Ca₃Ag₃P₂Bi in P-6, #174 was studied in PET-OMat-S (machine-learned potential), where its E_f equals -0.65 eV atom⁻¹.
half-Heusler MnCoTe was studied in PBE, where its E_f equals -0.06 eV atom⁻¹.
LiNd2AgAs4 in P-4m2 was studied in PBE, where its E_f equals -0.90 eV atom⁻¹.
MgCd2Se3 in I-4m2 was studied in PBE+D3, where its E_f equals -0.81 eV atom⁻¹.
Within PBEsol, Al₂NP in P-4m2, #115 is found to have an E_f of -0.73 eV atom⁻¹.
Within LDA, InBN₂ in P-6m2, #187 is found to have an E_f of 0.96 eV atom⁻¹.
Within PBE, YSc₂Al₂N₅ (yttrium scandium aluminum nitride) in R3m, #160 is found to have an E_f of -1.45 eV atom⁻¹.
Within PET-MAD-S 1.6 (machine-learned potential), InGaAl₄N₆ (indium gallium aluminum nitride) in Cm, #8 is found to have an E_f of -1.18 eV atom⁻¹.
CuI in P-3m1 was studied in LDA, where its E_f equals -0.37 eV atom⁻¹. Experiment gives CuI (F-43m) a formation enthalpy of -67.78 kJ/mol (298 K).
the Ta-V-Co compound TaVCo₂ in P4/mmm, #123 was studied in PBEsol, where its E_f equals -0.16 eV atom⁻¹.
the Fe-Co-Pt-Ni compound Fe₂CoPt₂Ni₃ in Pmm2, #25 was studied in PBEsol, where its E_f equals -0.14 eV atom⁻¹.
Ag₃PbP₇ (silver lead phosphide) in P2₁/m, #11 was studied in SCAN (remark: doubtful: it includes the strain energy of another functional's geometry), where its E_f equals -0.04 eV atom⁻¹.
Within r2SCAN+rVV10, InAg₇O₄ (indium silver oxide) in C2/m, #12 (remark: doubtful: it includes the strain energy of another functional's geometry) is found to have an E_f of -0.22 eV atom⁻¹.
PtPdSi (platinum palladium silicide) in Amm2, #38 was studied in LDA (remark: doubtful: it includes the strain energy of another functional's geometry), where its E_f equals -0.73 eV atom⁻¹.
HfVN2 in P-6m2 was studied in vdW-DF-cx (remark: doubtful: it includes the strain energy of another functional's geometry), where its E_f equals -1.66 eV atom⁻¹.
ReSSe in R3m, #160 was studied in PBE+D3(BJ), where its E_f equals -0.26 eV atom⁻¹.